Computed values

- scandium gallium niobium oxide ScGaNb2O8 in P-1, biaxial ε∥ = +3%, (010) plane: r2SCAN0 theoretical minimum direct energy gap 5.682 eV
- lead beryllium zinc sulfide PbBeZn2S4 in P3m1, in the PbBeZn2Se4 lattice: HLE17 theoretical minimum direct energy gap 1.365 eV
- KMg4Sb3 in R-3m: r2SCAN meta-GGA theoretical minimum direct energy gap 1.207 eV
- Na2BrI in R-3m: GW (G0W0 from PBEsol) theoretical minimum direct energy gap 5.484 eV
- In3Al2P3As2 in R3m, biaxial ε∥ = -3.6%, (0001) plane: HSE06 hybrid DFT theoretical minimum direct energy gap 1.385 eV
- mercury zinc sulfide Hg3Zn2S5 in Cm: HSE06 hybrid DFT theoretical minimum direct energy gap 1.291 eV
- Ruddlesden–Popper Ba3Hf2S7 in I4/mmm: vdW-DF theoretical minimum direct energy gap 1.058 eV
- Y2TeO6 in I-42m: GW (G0W0 from r2SCAN) theoretical minimum direct energy gap 5.073 eV
- C20H8Cl4N2 in P2_1/c, at 2 GPa: HSE06+D3(BJ) theoretical minimum direct energy gap 0.867 eV
- SiCl4 in I-43m: r2SCAN0 theoretical minimum direct energy gap 8.797 eV
- rubidium fluoride RbF in Fm-3m, in the CsF lattice: PBE0 theoretical minimum direct energy gap 7.757 eV [observed: unstrained RbF (Fm-3m): band gap 10.0 eV (approximate value)]
- IrC6N6H3 in P-31m: HSE06 hybrid DFT theoretical minimum direct energy gap 6.968 eV, harmonic mean of the directional hole effective masses 2.454 m₀
- InGeP in P3m1, biaxial ε∥ = -0.75%, (0001) plane: B1WC theoretical minimum direct energy gap 0.874 eV
- cadmium nitride CdN3 in P2_1/c, at 12 GPa: HSE06+D3 theoretical minimum direct energy gap 1.054 eV
- Ga7AlSe5S3 in P3m1, biaxial ε∥ = +2.25%, (0001) plane: r2SCAN+D3(BJ) theoretical minimum direct energy gap 1.210 eV
- strontium tantalum oxide SrTa2O6 in C2/m, biaxial ε∥ = +1.5%, (100) plane: PBE0 theoretical minimum direct energy gap 6.431 eV [observed: unstrained SrTa2O6 (orthorhombic, Pnma): band gap 4.4 eV]
- MgLa2SiSe6 in R-3: HSE06 hybrid DFT theoretical minimum direct energy gap 1.318 eV
- HfTiGe2O8 in Imm2, biaxial ε∥ = -0.75%, (001) plane: HSE06 hybrid DFT theoretical minimum direct energy gap 3.472 eV, energy relative to the unstrained structure 1.537 meV atom⁻¹, average in-plane stress (σxx + σyy)/2 (tensile > 0) -2.970 GPa
- Ag2SnTe3 in Cmc21: HSE06 hybrid DFT theoretical minimum direct energy gap 0.585 eV
- BaBiSe2F in P4/nmm: r2SCAN meta-GGA theoretical minimum direct energy gap 0.911 eV
- BiPTe2S4 in P1: HSE06 hybrid DFT theoretical minimum direct energy gap 1.804 eV
- Mg2Zn6SeSTe6 in Cm: evGW0@r2SCAN theoretical minimum direct energy gap 2.591 eV
- Al2PAs in Pmn2_1: HSE06 hybrid DFT theoretical minimum direct energy gap 2.329 eV, harmonic mean of the directional hole effective masses 0.386 m₀
- bismuth tungsten oxide Bi6WO12 in R-3: HSE06 hybrid DFT theoretical minimum direct energy gap 3.716 eV
- SbInO3 in Pnma: DFT (PBEsol) theoretical minimum direct energy gap 1.840 eV
- SbCuTe2 in P2_1/m: HSE06 hybrid DFT theoretical minimum direct energy gap 0.606 eV
- C18H14O2Se2 in P-1, at 2 GPa: HSE06+D3(BJ) theoretical minimum direct energy gap 1.357 eV
- Si2C3 in C2/m, uniaxial [100] strain of +2%: B1WC theoretical minimum direct energy gap 2.757 eV
- K2GeCl6 in I4/m: HSE06 hybrid DFT theoretical minimum direct energy gap 3.379 eV
- lithium cadmium indium selenide LiCdInSe3 in Cm, biaxial ε∥ = +1%, (010) plane: PBEsol+D3(BJ) theoretical minimum direct energy gap 1.033 eV
- rock-salt CsF in Fm-3m: PBE0 theoretical minimum direct energy gap 8.226 eV
- SbSc3Se6 in P2_1/m: N12-SX theoretical minimum direct energy gap 1.611 eV